1. two-atom system of uncharged Re and Tl in free space, lowest state identified, atoms colliding head-on, vs. initial relative kinetic energy: scalar-relativistic CCSD(T) (remark: not checked against measurements) closest-approach distance at 300 eV 1.034 angstrom